Calculated properties

compound & method & shortest interfacial contact distance [Å] & interface dipole [eV] \\
\hline
NdHg(100)/CdSiAs$_2$(101) interface & r2SCAN+rVV10 & 2.64 & -0.853 \\
P63/mmc C(0001) on Fm-3m PbTe(100) & r2SCAN+rVV10 & 3.43 & -0.262 \\
Pnma PtSi(011) on Fm-3m CsH(100) & r2SCAN+rVV10 & 1.52 & 3.45 \\
P6/mmm TaB2(10-11) on P42/nmc HfO2(100) & r2SCAN+rVV10 & 2.04 & 1.52 \\
TaS$_2$(0001)/MoSe$_2$(0001) interface & r2SCAN+rVV10 & 3.58 & 0.880 \\
Sc$_2$C(01-11)/MnTe(10-10) interface & r2SCAN+rVV10 & 2.96 & -1.24 \\
P4/nmm NdSF(001) on Fd-3m Si(100) & r2SCAN+rVV10 & 2.32 & -0.425 \\
LuRh$_2$(110)/Ca$_2$Nb$_2$O$_7$(110) interface & r2SCAN+rVV10 & 2.02 & 0.478 \\